{"formula": "Si2GeC", "sg": "P-4m2", "xc": "LDA", "remark": "doubtful: the cell and its end members may not have kept one structure", "E_mix (ref. SiGe and SiC, both F-43m) [meV/atom]": 417.5}